## Re₃Si₄ (I4/mmm, no. 139), at 16 GPa
HISS+SOC results
density of states within about 0.2 eV of the Fermi level: 0.270 states/eV per atom

## BeCd2Zn5Se8 (R3m)
r²SCAN results
lowest optical phonon at the zone centre (negative if imaginary): 21.66 cm⁻¹

## RaS₂ (C2/c, no. 15), -1.6% biaxial strain in the (001) plane
HISS results
remark: without LO-TO splitting
top optical phonon: 520 cm⁻¹

## MgZn₃O₂S₂ (C2, no. 5)
HSE06 results
volume: 15.7 Å³ per atom

## KCoO₂ (P4/nmm, no. 129), +2% biaxial strain in the (001) plane, other dimensions held
HSE06 results
remark: not the ground state; without LO-TO splitting
top optical phonon: 805 cm⁻¹

## AlIn₅P₆ (P3̄1m, no. 162)
HSE06 results
bulk modulus: 90 GPa

## NiAs-type AlAs
LDA results
density of states within about 0.2 eV of the Fermi level: 0.206 states/eV per atom
mean Fermi velocity: 6.687 10⁵ m/s
energy relative to the zinc blende structure: 185.3 meV/atom

## BaO₂ (Cmcm, no. 63), -3.6% uniaxial strain along [010]
GAM results
static permittivity: 8.8
experiment: unstrained BaO2 (C11, I4/mmm): static permittivity = 10.7 (at 2 MHz)

## InGaSSe₂ (Cc, no. 9), -1% biaxial strain in the (010) plane
r²SCAN results
energy relative to the unstrained cell: 1.169 meV/atom
mean in-plane stress, positive in tension: -0.723 GPa

## Ti₃MoC₃N (R3m, no. 160)
rev-vdW-DF2 results
calculated band gap: 0.00 eV

## Cd₃ZnSe₃Te (Cm, no. 8)
r²SCAN results
energy of formation: -0.70 eV per atom

## CaY₂P (R3̄m, no. 166)
MACE-MPA-0 (machine-learned potential) results
bulk modulus: 35 GPa

## Si₂GeSn (Cm, no. 8), -1.5% uniaxial strain along [010]
PET-OMAD-S (machine-learned potential) results
volume: 24.7 Å³ per atom

## B19 VPt, +0.8% uniaxial strain along [010]
r²SCAN results
remark: without LO-TO splitting
top optical phonon: 256 cm⁻¹

## NbNiSi (P6₃mc, no. 186)
HSE06 results
bulk modulus: 195 GPa

## ZrF₄ (Fdd2, no. 43)
GGA-PBEsol results
remark: doubtful
lattice constant c: 6.057 Å

## Nb₅Pb₃ (Cmmm, no. 65)
PET-MAD-S 1.6 (machine-learned potential) results
energy of formation: 0.23 eV per atom

## ZrTaMo₃ (Fmm2, no. 42)
GGA-PBEsol results
volume: 16.7 Å³ per atom

## ScCoIr2B2 (Cccm)
GGA-PBEsol results
energy of formation: -0.62 eV per atom

## CsYS₂ (R3̄m, no. 166)
DD-RSH-CAM results
calculated smallest direct gap: 4.289 eV

## TiPt₆Pd (P4/mmm, no. 123), at 5 GPa
EAM (force field) results
remark: without LO-TO splitting
top optical phonon: 259 cm⁻¹

## Mg₂GeSiN₄ (I4̄, no. 82)
B3PW91 results
calculated band gap: 5.19 eV

## K2SnTeO6 (R3)
GGA-PBEsol results
calculated band gap: 2.62 eV

## BeZn₄Se₂Te₃ (Cm, no. 8)
GW (G0W0 from HSE06) results
calculated smallest direct gap: 2.709 eV

## CsScCdBr₆ (P312, no. 149)
GW (G0W0 from r2SCAN) results
calculated smallest direct gap: 5.750 eV

## In₄SbPBi₂ (I4̄, no. 82), +2% biaxial strain in the (001) plane
GGA-PBEsol results
remark: without LO-TO splitting
top optical phonon: 279 cm⁻¹

## Zr3PdPt2Zn3In3 (Imm2), at 20 GPa
GGA-PBEsol results
calculated band gap: 0.00 eV

## RbMgCl3 (Pm-3m), +0.5% biaxial strain in the (110) plane
HSE06 results
calculated smallest direct gap: 5.972 eV
energy relative to the unstrained cell: 0.265 meV/atom
mean in-plane stress, positive in tension: 0.332 GPa

## Ga₂Te₅ (I4/m, no. 87)
r2SCAN+D4 results
volume: 31.7 Å³ per atom

## Hf₂WAu (Cmmm, no. 65)
HSE06 results
density of states within about 0.4 eV of the Fermi level: 0.617 states/eV per atom
highest zone-centre vibration of the computed cell: 169.5 cm⁻¹

## TiNi2Si (Fm-3m)
GGA-PBEsol results
calculated band gap: 0.00 eV

## Ti4NiAg (Cmmm), on the lattice of Ti4PdAg
HSE06 results
density of states within about 0.2 eV of the Fermi level: 0.427 states/eV per atom